DFT results

DFT (PBE) predicts that an isolated sheet of MnFeP₂S₆ has a net spin moment of 0.50 μB per atom.

DFT-LDA predicts that rhombohedral Mn₂Co₄SiSb (space group R-3m) has a crystallographic density D_x of 8.947 g/cc, an avg. NN distance r_NN of 2.358 Å, a unit cell dimension a of 4.005 Å and a mean distance between the silicon site and the 8 closest atoms of 2.403 Å.

revPBE+D3(BJ) predicts that ilmenite MgSnO₃ has a calculated min. direct gap of 2.872 eV.

PET-MAD-S 1.6+D3(BJ) (machine-learned potential) predicts that trigonal Si₆GeC₅ (space group P31m) (+3% uniaxial strain along [11-20]) has a V/N of 11.8 Å³/atom.

SevenNet-0 (machine-learned potential) predicts that rhombohedral Mg₂SnGeO₆ (space group R3) (+0.75% shear strain between [0001] and [11-20]) has an energy difference ΔE with respect to the unstrained lattice of 0.115 meV atom⁻¹ and a shearing stress (τ) of 0.449 GPa.

MACE-MPA-0 (machine-learned potential) predicts that cubic Mo₂Co (space group Fm-3m) (at 5 GPa) has a V/N of 15.1 Å³/atom.

DFT-LDA gives NbW3C2N2 (space group Pmm2) a calculated band-gap energy of 0.00 eV.

DFT-LDA gives tetragonal Ca₂BiTaO₆ (space group I4/m) a m_h* (harmonic average over directions) of 0.465 m₀.